Simulation summary

amorphous InGaZnO4 of low density (4.75 g/cm³), In atom (bonded to 5 O; 3.66 Å from the defect) at an O vacancy holding one H (charge -1; as H on metal; the missing O was bonded to 2 In and 1 Zn; nearest metals Zn at 1.8 Å, In at 2.3 Å, In at 2.3 Å, Ga at 3.2 Å and Ga at 3.7 Å) by DFT-r2SCAN (remark: such values missed their lab check, which had only other elements; a learned potential made the glass; metals trap two of the electrons, and in HSE06 such forms are almost never as stable as charge +1) → indium-115 quadrupolar coupling C_Q -162 MHz, electric field gradient asymmetry parameter 0.44